DFT results

Crystal, System, Theory, Remark, 0 K thermochemical limit for the reaction [eV]
gas-phase dissociative ionization e⁻ + GeEtCl2 → GeEtCl + Cl⁺ + 2 e⁻, -, B2GP-PLYP-D3(BJ)//ωB97X-D3(BJ), not checked against measurements, 15.57
gas-phase ion-pair formation e⁻ + Sn(OH)(dmap) → Sn(OH)⁻ + dmap⁺ (rearranged) + e⁻, dmap: 1-dimethylamino-2-propoxo, r²SCAN-D4//ωB97X-D3(BJ), not checked against measurements, 8.05
formation of the HfCl3⁺/NH2⁻ ion pair in electron collisions with free HfCl3(NH2) molecules, -, ωB97M-V//ωB97X-D3(BJ), not checked against measurements, 11.77
gas-phase dissociative ionization e⁻ + 1-C6H12 → CH3CH2CHCH2CHCH2 + H⁺ + 2 e⁻, parent molecule: 1-hexene, CCSD(T)//ωB97X-D3(BJ), -, 17.82